Relaxed structures from a DFT study of Mg on Ga's site at the threading edge (a-type) dislocation in GaN (P63mc)

They can include metastable forms and reference structures, such as a clean host or a free molecule. Learned potentials proposed many of the starting structures, and made any amorphous part.

The defect in the dipole's cell (Ga339MgN340, net moment 1 μB), relaxed in r2SCAN:
680
Lattice="27.1075 0 -0.0001 1.6682 27.6389 -0.0003 0 0 10.3674" pbc="T T T"
Ga 19.462 0.198 0.003
Ga 22.816 0.213 0
Ga 16.084 0.32 0.002
Ga 26.213 0.36 0
Ga 2.517 0.538 -0.001
Ga 12.688 0.508 0.001
Ga 5.921 0.689 -0.001
Ga 9.291 0.68 0
Ga 17.825 2.948 -0.001
Ga 7.613 3.459 -0.001
Ga 19.633 11.17 0
Ga 16.594 11.313 -0.001
Ga 18.158 14.045 0
Ga 19.71 16.73 0.001
Ga 16.771 17.045 -0.001
Ga 13.773 17.25 0.001
Ga 10.72 17.385 -0.001
Ga 18.48 19.791 0.005
Ga 15.453 19.98 0.002
Ga 12.349 20.112 0.001
Ga 24.733 22.488 0.021
Ga 17.471 22.609 0.006
Ga 14.156 22.784 0
Ga 22.816 25.083 0.013
Ga 19.367 25.2 0.013
Ga 26.249 25.256 0.005
Ga 15.965 25.381 0.003
Ga 9.262 25.622 -0.001
Ga 12.595 25.55 0
Ga 21.279 19.283 0.102
Ga 20.753 22.462 0.091
N 18.029 8.44 1.948
N 21.16 8.38 1.947
N 24.299 8.416 1.946
N 27.409 8.548 1.944
N 14.938 8.586 1.946
N 3.33 8.772 1.936
N 11.924 8.801 1.936
N 6.149 9.177 1.888
N 9.11 9.193 1.887
N 19.637 11.186 1.94
N 22.703 11.163 1.938
N 16.605 11.336 1.942
N 25.754 11.275 1.937
N 1.644 11.503 1.936
N 13.615 11.553 1.939
N 4.576 11.81 1.921
N 10.683 11.834 1.922
N 7.628 11.942 1.917
N 21.175 13.921 1.929
N 24.2 13.985 1.927
N 18.175 14.075 1.936
N 27.177 14.235 1.933
N 15.199 14.313 1.94
N 3.04 14.502 1.932
N 12.221 14.538 1.936
N 6.086 14.653 1.931
N 9.173 14.663 1.932
N 22.676 16.66 1.91
N 19.728 16.782 1.925
N 25.614 16.945 1.928
N 16.785 17.069 1.94
N 1.479 17.217 1.934
N 13.784 17.27 1.942
N 4.531 17.373 1.937
N 7.628 17.431 1.939
N 10.727 17.396 1.941
N 21.305 19.56 1.922
N 23.981 19.637 1.894
N 18.485 19.813 1.937
N 26.907 19.921 1.929
N 15.454 19.989 1.945
N 2.891 20.072 1.939
N 12.349 20.114 1.947
N 6.039 20.16 1.944
N 9.202 20.174 1.946
N 19.458 0.173 1.969
N 22.81 0.186 1.967
N 16.085 0.292 1.969
N 26.213 0.33 1.964
N 2.516 0.505 1.964
N 12.69 0.478 1.967
N 5.921 0.666 1.97
N 9.292 0.658 1.971
N 17.824 2.928 1.963
N 21.139 2.887 1.961
N 24.465 2.933 1.961
N 0.732 3.068 1.962
N 14.475 3.059 1.964
N 4.149 3.258 1.967
N 11.073 3.256 1.969
N 7.614 3.449 1.982
N 19.52 5.63 1.956
N 22.778 5.625 1.956
N 16.256 5.713 1.959
N 26.057 5.699 1.957
N 2.275 5.857 1.961
N 12.95 5.873 1.963
N 5.691 6.129 1.973
N 9.544 6.145 1.973
N 20.829 22.395 1.98
N 24.771 22.478 1.95
N 17.47 22.582 1.967
N 28.122 22.674 1.955
N 4.325 22.822 1.953
N 14.152 22.766 1.959
N 7.605 22.89 1.955
N 10.873 22.872 1.957
N 22.797 25.05 1.98
N 19.366 25.17 1.979
N 26.258 25.236 1.966
N 2.556 25.41 1.959
N 15.965 25.351 1.967
N 12.596 25.527 1.964
N 5.927 25.556 1.961
N 9.262 25.601 1.963
Mg 22.857 21.368 2.463
Ga 19.475 2.023 2.593
Ga 22.807 2.034 2.591
Ga 16.124 2.135 2.594
Ga 26.178 2.164 2.592
Ga 2.475 2.342 2.594
Ga 12.736 2.322 2.595
Ga 5.908 2.525 2.598
Ga 9.314 2.519 2.598
Ga 21.147 4.728 2.591
Ga 17.869 4.77 2.591
Ga 24.433 4.772 2.59
Ga 0.648 4.901 2.591
Ga 14.565 4.897 2.591
Ga 4.039 5.093 2.596
Ga 11.186 5.097 2.595
Ga 7.61 5.314 2.634
Ga 19.576 7.468 2.592
Ga 22.741 7.462 2.592
Ga 25.899 7.535 2.591
Ga 16.433 7.551 2.593
Ga 1.907 7.678 2.592
Ga 13.338 7.697 2.593
Ga 4.926 7.892 2.592
Ga 10.332 7.907 2.592
Ga 21.165 10.211 2.592
Ga 24.261 10.248 2.591
Ga 18.078 10.274 2.593
Ga 15.038 10.428 2.592
Ga 27.323 10.385 2.59
Ga 3.216 10.611 2.586
Ga 12.048 10.643 2.587
Ga 6.132 10.969 2.585
Ga 9.131 10.982 2.585
Ga 19.637 13.006 2.591
Ga 22.706 12.981 2.589
Ga 25.757 13.102 2.587
Ga 16.617 13.171 2.59
Ga 1.635 13.344 2.585
Ga 13.637 13.397 2.588
Ga 4.601 13.623 2.587
Ga 10.665 13.645 2.589
Ga 7.631 13.741 2.587
Ga 21.174 15.72 2.589
Ga 24.225 15.793 2.581
Ga 18.173 15.899 2.587
Ga 27.179 16.072 2.584
Ga 15.218 16.157 2.59
Ga 3.047 16.33 2.586
Ga 12.22 16.366 2.59
Ga 6.092 16.472 2.588
Ga 9.168 16.482 2.589
Ga 22.69 18.442 2.574
Ga 19.808 18.596 2.577
Ga 25.514 18.78 2.577
Ga 16.899 18.911 2.592
Ga 1.391 19.053 2.583
Ga 13.861 19.105 2.591
Ga 4.486 19.203 2.586
Ga 10.758 19.226 2.589
Ga 7.622 19.26 2.588
Ga 19.111 21.598 2.605
Ga 26.467 21.736 2.566
Ga 15.756 21.811 2.59
Ga 2.703 21.898 2.581
Ga 12.481 21.945 2.588
Ga 5.979 21.991 2.585
Ga 9.232 22.007 2.588
Ga 21.048 24.21 2.604
Ga 24.584 24.271 2.581
Ga 17.62 24.418 2.592
Ga 28 24.502 2.582
Ga 14.24 24.603 2.591
Ga 4.27 24.655 2.586
Ga 7.601 24.728 2.589
Ga 10.911 24.71 2.59
Ga 22.804 26.92 2.59
Ga 19.417 27.012 2.598
Ga 26.21 27.065 2.592
Ga 2.513 27.242 2.591
Ga 16.018 27.192 2.594
Ga 5.913 27.399 2.591
Ga 9.271 27.449 2.592
Ga 12.626 27.373 2.593
Ga 7.633 8.456 2.715
N 21.148 4.744 4.549
N 17.872 4.785 4.55
N 24.432 4.794 4.548
N 0.643 4.925 4.55
N 16.441 7.546 4.538
N 19.579 7.47 4.54
N 22.739 7.466 4.539
N 25.892 7.536 4.536
N 1.889 7.671 4.531
N 13.359 7.683 4.533
N 4.892 7.868 4.522
N 10.37 7.879 4.521
N 7.636 8.161 4.508
N 21.164 10.205 4.533
N 24.265 10.24 4.532
N 18.073 10.262 4.534
N 15.031 10.407 4.533
N 27.33 10.371 4.53
N 3.224 10.595 4.527
N 12.04 10.621 4.528
N 6.147 10.927 4.504
N 9.118 10.94 4.503
N 19.628 12.991 4.527
N 22.71 12.971 4.525
N 16.6 13.147 4.53
N 25.77 13.087 4.524
N 1.647 13.328 4.527
N 13.621 13.373 4.531
N 4.616 13.6 4.52
N 10.651 13.622 4.522
N 7.632 13.72 4.517
N 21.169 15.702 4.515
N 24.233 15.779 4.51
N 18.148 15.865 4.521
N 15.205 16.133 4.533
N 27.174 16.068 4.526
N 3.054 16.313 4.527
N 12.209 16.347 4.532
N 6.096 16.458 4.527
N 9.164 16.468 4.529
N 22.667 18.413 4.476
N 19.743 18.529 4.487
N 25.475 18.802 4.517
N 16.891 18.886 4.533
N 1.382 19.04 4.529
N 13.859 19.091 4.539
N 4.484 19.196 4.534
N 10.757 19.219 4.538
N 7.622 19.255 4.536
N 26.466 21.734 4.549
N 2.696 21.907 4.546
N 5.978 22 4.545
N 9.235 22.015 4.547
N 28.001 24.536 4.549
N 19.473 2.046 4.557
N 22.811 2.064 4.555
N 16.126 2.153 4.558
N 26.18 2.197 4.554
N 12.736 2.349 4.56
N 2.477 2.377 4.558
N 5.911 2.55 4.567
N 9.313 2.541 4.568
N 14.572 4.913 4.552
N 4.036 5.121 4.559
N 11.192 5.12 4.56
N 7.614 5.326 4.593
N 22.989 21.453 4.637
N 19.141 21.555 4.58
N 15.775 21.81 4.559
N 12.49 21.951 4.55
N 21.1 24.203 4.583
N 24.571 24.342 4.557
N 17.634 24.433 4.561
N 14.244 24.623 4.556
N 4.272 24.681 4.55
N 7.603 24.747 4.551
N 10.913 24.728 4.553
N 19.426 27.015 4.568
N 22.806 26.962 4.561
N 26.211 27.101 4.558
N 16.019 27.216 4.56
N 2.517 27.279 4.554
N 5.918 27.428 4.557
N 12.624 27.398 4.56
N 9.273 27.472 4.559
Ga 19.462 0.196 5.185
Ga 22.818 0.217 5.183
Ga 16.093 0.306 5.186
Ga 26.213 0.359 5.183
Ga 2.516 0.537 5.183
Ga 12.691 0.504 5.185
Ga 5.921 0.689 5.183
Ga 9.292 0.679 5.184
Ga 17.825 2.947 5.182
Ga 21.141 2.905 5.182
Ga 24.467 2.958 5.181
Ga 0.731 3.097 5.181
Ga 14.478 3.079 5.182
Ga 4.149 3.291 5.181
Ga 11.073 3.286 5.181
Ga 7.614 3.459 5.183
Ga 19.523 5.637 5.18
Ga 22.778 5.634 5.18
Ga 16.261 5.719 5.178
Ga 26.053 5.711 5.177
Ga 2.268 5.869 5.173
Ga 12.958 5.878 5.173
Ga 5.691 6.154 5.17
Ga 9.541 6.17 5.169
Ga 18.03 8.43 5.182
Ga 21.161 8.375 5.182
Ga 24.299 8.411 5.181
Ga 27.406 8.537 5.181
Ga 14.942 8.568 5.182
Ga 3.322 8.752 5.179
Ga 11.933 8.776 5.18
Ga 6.182 9.121 5.159
Ga 9.08 9.135 5.157
Ga 19.632 11.169 5.184
Ga 22.707 11.151 5.182
Ga 16.593 11.312 5.182
Ga 25.764 11.262 5.181
Ga 1.653 11.486 5.177
Ga 13.604 11.527 5.179
Ga 4.596 11.783 5.174
Ga 10.663 11.804 5.175
Ga 7.629 11.917 5.172
Ga 21.175 13.9 5.184
Ga 18.156 14.042 5.183
Ga 24.213 13.972 5.181
Ga 27.188 14.227 5.176
Ga 15.182 14.286 5.181
Ga 3.056 14.482 5.178
Ga 12.203 14.515 5.181
Ga 6.093 14.638 5.178
Ga 9.165 14.648 5.179
Ga 22.688 16.637 5.18
Ga 19.702 16.722 5.184
Ga 16.77 17.043 5.183
Ga 25.602 16.967 5.172
Ga 1.482 17.205 5.178
Ga 13.773 17.251 5.184
Ga 4.533 17.364 5.18
Ga 7.626 17.425 5.181
Ga 10.719 17.385 5.183
Ga 23.886 19.73 5.167
Ga 18.479 19.791 5.184
Ga 26.882 19.923 5.17
Ga 15.456 19.981 5.184
Ga 2.879 20.073 5.178
Ga 12.349 20.112 5.184
Ga 6.034 20.163 5.18
Ga 9.2 20.176 5.182
Ga 24.656 22.494 5.176
Ga 17.527 22.594 5.191
Ga 28.089 22.699 5.173
Ga 4.314 22.841 5.179
Ga 14.166 22.782 5.184
Ga 7.603 22.906 5.181
Ga 10.877 22.886 5.183
Ga 19.403 25.149 5.193
Ga 22.821 25.1 5.186
Ga 26.248 25.253 5.182
Ga 2.551 25.439 5.181
Ga 15.977 25.37 5.187
Ga 12.598 25.548 5.184
Ga 5.925 25.58 5.181
Ga 9.262 25.621 5.183
Ga 21.24 19.259 5.309
Ga 21.159 22.333 5.256
N 26.212 0.327 7.147
N 2.516 0.504 7.147
N 17.825 2.927 7.147
N 21.139 2.887 7.145
N 24.466 2.934 7.145
N 0.731 3.067 7.146
N 14.477 3.055 7.148
N 19.52 5.629 7.14
N 22.778 5.625 7.139
N 16.256 5.712 7.142
N 26.057 5.7 7.141
N 2.275 5.857 7.145
N 12.951 5.871 7.146
N 18.029 8.439 7.131
N 21.16 8.381 7.131
N 24.299 8.417 7.13
N 27.408 8.55 7.128
N 14.938 8.585 7.13
N 3.329 8.773 7.12
N 11.924 8.8 7.12
N 6.149 9.178 7.072
N 9.11 9.192 7.07
N 19.637 11.185 7.124
N 22.703 11.164 7.122
N 16.603 11.333 7.125
N 25.753 11.278 7.121
N 1.642 11.507 7.12
N 13.614 11.552 7.123
N 4.575 11.811 7.105
N 10.682 11.834 7.106
N 7.628 11.942 7.1
N 21.175 13.922 7.113
N 24.199 13.992 7.112
N 18.169 14.065 7.119
N 27.172 14.245 7.117
N 15.197 14.311 7.124
N 3.038 14.503 7.116
N 12.22 14.538 7.119
N 6.085 14.653 7.114
N 9.172 14.663 7.115
N 22.676 16.669 7.094
N 19.711 16.758 7.108
N 25.6 16.971 7.108
N 16.779 17.066 7.126
N 1.477 17.22 7.118
N 13.781 17.27 7.125
N 4.529 17.373 7.121
N 7.627 17.432 7.122
N 10.725 17.396 7.124
N 21.24 19.495 7.114
N 23.949 19.7 7.099
N 18.461 19.802 7.12
N 26.915 19.925 7.108
N 15.443 19.989 7.127
N 2.894 20.073 7.122
N 12.346 20.115 7.13
N 6.039 20.16 7.127
N 9.2 20.175 7.13
N 24.728 22.479 7.149
N 28.116 22.68 7.132
N 4.323 22.823 7.136
N 14.163 22.764 7.144
N 7.605 22.891 7.138
N 10.876 22.871 7.14
N 26.254 25.226 7.147
N 2.555 25.41 7.143
N 12.599 25.525 7.148
N 5.927 25.556 7.144
N 9.263 25.601 7.147
N 19.461 0.173 7.153
N 22.813 0.189 7.151
N 16.092 0.282 7.152
N 12.693 0.474 7.151
N 5.922 0.666 7.153
N 9.293 0.657 7.155
N 4.149 3.258 7.151
N 11.074 3.255 7.152
N 7.614 3.449 7.165
N 5.691 6.129 7.157
N 9.545 6.144 7.157
N 21.041 22.333 7.208
N 17.515 22.572 7.153
N 19.393 25.138 7.16
N 22.813 25.068 7.161
N 15.976 25.343 7.151
Ga 22.658 18.462 7.748
Ga 19.177 21.563 7.733
Ga 19.475 2.023 7.776
Ga 22.809 2.036 7.776
Ga 16.126 2.129 7.776
Ga 26.178 2.163 7.776
Ga 2.475 2.342 7.778
Ga 12.738 2.319 7.778
Ga 5.908 2.525 7.781
Ga 9.315 2.519 7.781
Ga 21.147 4.727 7.775
Ga 17.869 4.769 7.775
Ga 24.433 4.773 7.774
Ga 0.648 4.901 7.775
Ga 14.566 4.895 7.774
Ga 4.039 5.093 7.78
Ga 11.187 5.096 7.779
Ga 7.611 5.314 7.818
Ga 16.433 7.55 7.777
Ga 19.577 7.468 7.776
Ga 22.741 7.462 7.775
Ga 25.899 7.535 7.775
Ga 1.906 7.679 7.776
Ga 13.338 7.696 7.777
Ga 4.925 7.892 7.776
Ga 10.332 7.907 7.775
Ga 21.165 10.211 7.775
Ga 24.261 10.249 7.775
Ga 18.078 10.273 7.777
Ga 15.037 10.425 7.775
Ga 27.323 10.386 7.773
Ga 3.214 10.613 7.769
Ga 12.047 10.642 7.771
Ga 6.131 10.97 7.769
Ga 9.131 10.982 7.769
Ga 19.636 13.006 7.774
Ga 22.707 12.983 7.772
Ga 25.756 13.106 7.77
Ga 16.613 13.166 7.774
Ga 1.631 13.349 7.768
Ga 13.635 13.396 7.771
Ga 4.599 13.623 7.771
Ga 10.664 13.645 7.772
Ga 7.631 13.741 7.771
Ga 21.174 15.724 7.769
Ga 24.222 15.803 7.765
Ga 18.161 15.887 7.772
Ga 27.169 16.086 7.764
Ga 15.213 16.156 7.773
Ga 3.045 16.332 7.77
Ga 12.217 16.366 7.774
Ga 6.091 16.472 7.772
Ga 9.167 16.482 7.773
Ga 19.765 18.569 7.767
Ga 25.511 18.809 7.754
Ga 16.885 18.913 7.774
Ga 1.393 19.056 7.766
Ga 13.856 19.106 7.774
Ga 4.487 19.204 7.769
Ga 10.756 19.226 7.773
Ga 7.622 19.26 7.771
Ga 23.137 21.4 7.801
Ga 26.499 21.726 7.758
Ga 15.774 21.806 7.762
Ga 2.704 21.898 7.763
Ga 12.486 21.945 7.77
Ga 5.98 21.991 7.768
Ga 9.233 22.007 7.771
Ga 21.088 24.193 7.77
Ga 24.58 24.305 7.777
Ga 17.635 24.408 7.772
Ga 28.002 24.505 7.77
Ga 14.245 24.601 7.773
Ga 4.27 24.656 7.77
Ga 7.601 24.728 7.772
Ga 10.912 24.71 7.773
Ga 22.806 26.929 7.778
Ga 19.426 26.996 7.772
Ga 26.21 27.063 7.775
Ga 2.513 27.243 7.774
Ga 16.022 27.187 7.775
Ga 5.913 27.399 7.775
Ga 9.272 27.449 7.776
Ga 12.627 27.372 7.776
Ga 7.633 8.456 7.899
N 19.474 2.048 9.741
N 22.81 2.062 9.739
N 16.123 2.161 9.74
N 26.18 2.197 9.737
N 2.477 2.377 9.741
N 12.735 2.351 9.743
N 21.148 4.744 9.732
N 17.872 4.786 9.733
N 24.431 4.793 9.732
N 0.643 4.925 9.733
N 14.571 4.916 9.735
N 4.036 5.121 9.743
N 11.192 5.121 9.743
N 16.442 7.547 9.722
N 19.579 7.47 9.723
N 22.739 7.466 9.722
N 25.892 7.535 9.72
N 1.889 7.67 9.715
N 13.359 7.684 9.716
N 4.892 7.867 9.705
N 10.37 7.879 9.705
N 7.636 8.161 9.692
N 21.164 10.205 9.717
N 24.265 10.24 9.715
N 18.073 10.263 9.718
N 15.032 10.408 9.717
N 27.331 10.369 9.713
N 3.226 10.593 9.71
N 12.04 10.622 9.712
N 6.148 10.926 9.687
N 9.118 10.94 9.687
N 19.628 12.993 9.711
N 22.711 12.97 9.709
N 16.601 13.149 9.714
N 25.772 13.084 9.707
N 1.652 13.323 9.71
N 13.622 13.374 9.715
N 4.618 13.598 9.704
N 10.651 13.622 9.706
N 7.633 13.719 9.7
N 21.171 15.704 9.698
N 24.239 15.775 9.695
N 18.154 15.871 9.708
N 15.207 16.134 9.717
N 27.187 16.055 9.705
N 3.06 16.31 9.71
N 12.21 16.347 9.715
N 6.099 16.457 9.711
N 9.165 16.468 9.712
N 22.687 18.406 9.656
N 19.758 18.547 9.69
N 25.532 18.766 9.685
N 16.894 18.892 9.719
N 1.402 19.035 9.712
N 13.86 19.091 9.723
N 4.492 19.195 9.718
N 10.758 19.218 9.722
N 7.624 19.255 9.72
N 19.098 21.576 9.727
N 26.517 21.726 9.723
N 15.762 21.81 9.734
N 2.71 21.907 9.727
N 5.983 22 9.728
N 9.235 22.015 9.73
N 12.487 21.95 9.732
N 24.574 24.339 9.743
N 17.621 24.444 9.745
N 28.004 24.536 9.735
N 14.24 24.625 9.739
N 4.274 24.682 9.734
N 7.604 24.748 9.735
N 10.912 24.729 9.737
N 19.416 27.038 9.742
N 22.802 26.952 9.75
N 26.212 27.1 9.739
N 16.015 27.222 9.742
N 2.518 27.28 9.738
N 5.918 27.429 9.741
N 12.623 27.399 9.743
N 9.272 27.473 9.742
N 5.911 2.55 9.751
N 9.312 2.542 9.752
N 7.614 5.326 9.777
N 23.184 21.377 9.754
N 21.057 24.24 9.751
Ga 6.183 9.12 10.342
Ga 9.081 9.135 10.341
Ga 21.141 2.906 10.366
Ga 24.467 2.957 10.365
Ga 0.73 3.097 10.365
Ga 14.476 3.083 10.365
Ga 4.149 3.291 10.365
Ga 11.072 3.288 10.365
Ga 19.523 5.638 10.364
Ga 22.778 5.634 10.363
Ga 16.261 5.72 10.362
Ga 26.053 5.71 10.361
Ga 2.268 5.868 10.357
Ga 12.957 5.88 10.356
Ga 5.692 6.154 10.354
Ga 9.54 6.171 10.353
Ga 18.03 8.431 10.366
Ga 21.161 8.375 10.365
Ga 24.299 8.41 10.365
Ga 27.406 8.536 10.364
Ga 14.943 8.569 10.366
Ga 3.323 8.751 10.363
Ga 11.933 8.777 10.363
Ga 22.707 11.15 10.366
Ga 25.765 11.259 10.364
Ga 1.655 11.483 10.361
Ga 13.604 11.527 10.363
Ga 4.597 11.782 10.357
Ga 10.663 11.804 10.358
Ga 7.629 11.917 10.356
Ga 21.175 13.902 10.366
Ga 24.216 13.968 10.363
Ga 27.193 14.219 10.359
Ga 15.182 14.287 10.365
Ga 3.058 14.48 10.361
Ga 12.204 14.515 10.365
Ga 6.094 14.637 10.361
Ga 9.166 14.647 10.363
Ga 22.693 16.633 10.361
Ga 25.621 16.947 10.358
Ga 1.489 17.2 10.361
Ga 4.536 17.363 10.363
Ga 7.628 17.424 10.365
Ga 23.965 19.664 10.354
Ga 26.907 19.914 10.357
Ga 2.89 20.074 10.362
Ga 6.038 20.163 10.364
Ga 9.201 20.176 10.366
Ga 28.11 22.699 10.365
Ga 4.321 22.842 10.363
Ga 7.605 22.906 10.365
Ga 10.875 22.886 10.366
Ga 2.553 25.441 10.366
Ga 5.926 25.581 10.365
